DFT results

rSCAN predicts that AlAs$_2$Ga(010) (space group No. 8) (slab thickness = 4.0 Å) has an ionization energy of 5.93 eV.
PBE+D3 gives the (001) surface of rock-salt RbCl (space group Fm-3m) (19.6 Å film) an ionization energy of 6.03 eV.
DFT-LDA predicts that HgS$_2$Zn(11$\bar{2}$0) (space group No. 156) (slab thickness = 3.9 Å) has an ionization energy of 6.12 eV.
r2SCAN+D3(BJ) predicts that a sheet of Sn2SSe2Te (space group Pm) (1 layer) (remark: doubtful) has an ionization energy of 5.74 eV.
r2SCAN+D3(BJ) predicts that a Cl-for-S substitution (site 3 of 4) in a sheet of Mo$_3$S$_4$Se$_2$ (1/12 substitution) (remark: doubtful) has an ionization energy of 4.45 eV.
DFT (PBE) gives a film, in (110) orientation, of boron phosphide (thickness ~11 Å, As replacing the outermost P atoms) an ionization energy of 5.23 eV.
DFT (r2SCAN) gives a 2D form of S$_3$SeW$_2$ (space group No. 8) (thickness of 2 layers) (remark: doubtful) an ionization energy of 5.01 eV.
DFT-LDA gives Cd$_3$MgO$_6$Zn$_2$(10$\bar{1}$0) (space group No. 157) (slab thickness = 15.2 Å) an ionization energy of 5.75 eV.